DFT results

Compound	Space group	Case	Functional	Remark	Energy relative to the FM-initialized state [meV per Mn atom]
melilite-type Sr<sub>2</sub>MnGe<sub>2</sub>OS<sub>6</sub>	-	antiferromagnetic order between adjacent (100) planes	HISS	doubtful: it includes the strain energy of another functional's geometry	-2.81
η-manganese(II) nitride	-	spin polarization neglected	AM05	doubtful: it includes the strain energy of another functional's geometry	-35.79
Mn<sub>2</sub>AlSi	I4/mmm, no. 139	antiferromagnetic order between adjacent (001) planes	RPA@PBEsol	doubtful: it includes the strain energy of another functional's geometry	-15.63
La<sub>2</sub>MnPt<sub>3</sub>As<sub>4</sub>	P-4m2, no. 115	antiferromagnetic order between adjacent (100) planes	HSE	doubtful: it includes the strain energy of another functional's geometry	41.63
MnGeO<sub>3</sub> (manganese metagermanate)	C2/c, no. 15	spin polarization neglected	GGA-PBEsol	-	1145
Mn2Pd12BiSb	I4/mmm	no spin	WC	doubtful: it includes the strain energy of another functional's geometry	1798
K<sub>3</sub>MnCl<sub>5</sub>	I4/mcm, no. 140	antiferromagnetic order between adjacent (101) planes	HSE	doubtful: it includes the strain energy of another functional's geometry	-0.99
CdMnSSe	Pmm2	no spin	LDA	doubtful: it includes the strain energy of another functional's geometry	108.3